rev-vdW-DF2 predicts that the reaction TiF4* + Al* → TiF3* + AlF* on Al-terminated Al3Ti(110) precovered with 17.1 Al per nm² (1.4 nm² cell) (remark: this method missed its lab check on clean surfaces' barriers; a structure isn't fully relaxed; the surface itself rearranges; the clean surface's value is doubtful; the barrier may be too low, as DFT didn't follow the whole path; DFT didn't follow the whole path; it binds differently on the clean surface) has a coverage-induced shift of the transition-state energy from its clean-surface value, both relative to the gas phase of 1.33 eV.

r2SCAN+rVV10 gives the removal of one surface atom as LaCl3(g) on initially bare hexagonal La2O3(0001), after replacing 1.7 O per nm² by 2 Cl each (1.20 nm² cell) (remark: not checked against measurements; an upper bound) a removal energy of the most easily removed site found, with surface species providing any ligands of 7.35 eV.